DFT results

Formula & Symmetry & Functional & m$_{e}$* [m_e] \\
\hline
trigonal Hg1 Mg7 S6 Se2 & P3m1, trigonal & r2SCAN+rVV10 & 0.30 \\